formula; symmetry; system; theory; remark; result
rhombohedral BiSbTe3; R3m; Bi vacancy defect; HSE06; -; "transition level ε(+/3−) measured from the VBM 0.13 eV; transition level ε(+/3−) measured down from the CBM 0.51 eV"
monoclinic CdCu2GeSe3Te; Cm; substitutional Pr impurity at the Cd site; r²SCAN+rVV10 with HSE06 band edges; 4f levels left out; "transition level ε(+/0) measured from the VBM 0.79 eV; transition level ε(+/0) measured down from the CBM 0.01 eV"
monoclinic CaO5SiTi; C2/c; substitutional Al impurity at the Ti site; r²SCAN with HSE06 band edges; -; "transition level ε(0/−) measured from the VBM 1.22 eV; transition level ε(0/−) measured down from the CBM 3.47 eV"
orthorhombic Cd2HgSSe2; Cmc2_1; substitutional La impurity at the Hg site; HSE06; -; "transition level ε(+/0) measured from the VBM 1.20 eV; transition level ε(+/0) measured down from the CBM 0.00 eV"
hafnon (HfO4Si); -; substitutional F impurity at the O site next to a Si vacancy defect; PBE0; "F_O–v_Si(+1) can rearrange into a lower defect; the host may rearrange around F_O–v_Si(+1); the host may rearrange around F_O–v_Si(0); F_O–v_Si can rearrange into a lower defect"; transition level ε(+/0) measured from the VBM 2.23 eV
monoclinic SeTe2Zn3; Cc; substitutional Li impurity at the Zn site, at (0, 0.08, 0), Wyckoff 4a; r²SCAN+rVV10 with HSE06 band edges; -; "transition level ε(0/−) measured from the VBM 0.06 eV; transition level ε(0/−) measured down from the CBM 2.17 eV"
Ruddlesden-Popper Al2La2O7Sr; -; Al-on-La antisite; r²SCAN with HSE06 band edges; -; "transition level ε(+/0) measured from the VBM 0.90 eV; transition level ε(+/0) measured down from the CBM 3.48 eV"
tetragonal LiSTl; P4/nmm; Tl-on-S antisite; HSE06; further charges may be stable; "transition level ε(3+/2+) measured from the VBM 0.97 eV; transition level ε(3+/2+) measured down from the CBM 0.54 eV; transition level ε(2+/+) measured from the VBM 1.16 eV; transition level ε(2+/+) measured down from the CBM 0.35 eV"
orthorhombic Cu2GeSe4Sr; Ama2; substitutional F impurity at the Se site, site 4b, x/a = 0.25, y/b = 0.05, z/c = 0.25; r²SCAN with HSE06 band edges; -; "transition level ε(+/−) measured from the VBM 0.92 eV; transition level ε(+/−) measured down from the CBM 0.78 eV"
orthorhombic Nb2PS10; P2_12_12; S vacancy defect, Wyckoff 4c, x = 0.17, y = 0.11, z = 0.6; DD-RSH-CAM; From another starting structure this defect rearranged the whole cell, so a lower form exists, its energies are upper limits, and its levels may be wrong; "transition level ε(+/0) measured from the VBM 0.32 eV; transition level ε(+/0) measured down from the CBM 2.69 eV; transition level ε(0/−) measured from the VBM 2.55 eV; transition level ε(0/−) measured down from the CBM 0.46 eV"
tetragonal AsLaO4; I4_1/a; interstitial O; DD-RSH-CAM; -; "transition level ε(2+/+) measured from the VBM 2.41 eV; transition level ε(2+/+) measured down from the CBM 5.62 eV; transition level ε(+/0) measured from the VBM 2.55 eV; transition level ε(+/0) measured down from the CBM 5.47 eV; transition level ε(0/2−) measured from the VBM 4.61 eV; transition level ε(0/2−) measured down from the CBM 3.42 eV"
Ba3Sc4O9; R-3m; La on Ba's site, site 6c at 0 0 0.42; r²SCAN with HSE06 band edges; -; "transition level ε(+/0) measured from the VBM 4.02 eV; transition level ε(+/0) measured down from the CBM 0.93 eV; transition level ε(0/−) measured from the VBM 4.84 eV; transition level ε(0/−) measured down from the CBM 0.11 eV"